1. AgAsSe2 [P4mm]: HSE06 calculated energy band gap 0.00 eV [experiment: AgAsSe2 (rocksalt (B1), Fm-3m): band gap 0.9 eV]